Q: What does r²SCAN give for a Cu-for-Ta substitution (Cu_Ta) in B-Ta2O5 (1 out of 12)?
A: The cell length a is 12.77 Å, the lattice parameter b is 4.845 Å, the lattice constant c is 5.485 Å, the mean dopant-site bond length (CN = 6) is 1.925 Å and the ΔV_atom/V_atom is -1.788 %.

Task: estimate the GGA-PBEsol result for a neutral Ge monovacancy (v_Ge) (next to 4 Ta, 4 V and 1 Zr) in ZrTaV2Ge2 (space group No. 99) (supercell size: 24 atoms).
Answer: electronic density of states near the Fermi level (within about 0.4 eV) 0.638 states/eV per atom

Task: estimate the MACE-MPA-0 (machine-learned potential) result for a neutral Ga-on-N antisite (next to 2 Al and 2 Ga) in GaAl2N3 (space group I-4m2) (54-atom cell, from the pure elements).
Answer: E_form 7.1 eV

Task: estimate the r²SCAN result for a Zr-for-Y substitution (Zr_Y) in YRhPtSi2 (space group No. 67) (1 out of 6).
Answer: electronic density of states near the Fermi level (within about 0.4 eV) 0.348 states/eV per atom

Task: estimate the SG4 result for CsRbSc2S4 (space group No. 6) (remark: doubtful: it includes the strain energy of another functional's geometry).
Answer: excess enthalpy over a mechanical mixture of R3m CsScS2 and R3m RbScS2 4.236 meV/atom

Task: estimate the LDA result for Ti3Mn8Al (space group No. 156).
Answer: electronic density of states near the Fermi level (within about 0.4 eV) 1.178 states/eV per atom

Q: What does evGW0@r2SCAN give for beta-CdC2O4?
A: The calculated max. energy gap near E_F is 6.501 eV and the calculated energy of the lowest unoccupied state relative to the highest occupied state is 6.501 eV.

Q: What does GGA-PBEsol give for Y3PtIn3Sn2 (space group No. 189)?
A: The lowest Γ-point phonon frequency excluding acoustic modes (imaginary reported as negative) is 71.10 cm⁻¹.

Task: estimate the GGA-PBEsol result for the (100) surface plane of SrAu2Ag2 (space group No. 139) (8.3 Å slab).
Answer: surface energy 0.9 J m⁻²

Task: estimate the rMS-RPBEl result for the (100) surface of Cs2SnBrI3 (space group Immm) (5.8 Å film).
Answer: E_vac − E_VBM 4.6 eV

Task: estimate the r2SCAN+D3(BJ) result for SnAu2F8 (space group P-1) (remark: doubtful).
Answer: hole effective mass (harmonic mean over directions) 5.775 m₀

Task: estimate the LDA result for the (11-20) surface of Sn2Si7C (space group R3m) (7.7 Å film).
Answer: surface energy 1.4 J m⁻²